First-principles data

According to RS-DDH, AlAs (under uniaxial strain of +1.5% in the [110] direction) has a theoretical band gap of 2.03 eV. Measurements on unstrained AlAs (F-43m) find a band gap of 2.17 eV (300 K).
According to HSE06 hybrid DFT, Mg<sub>2</sub>ZnAs<sub>2</sub> (space group P3m1) ((0001) biaxial strain, ε = -0.75%) has a theoretical band gap of 1.20 eV.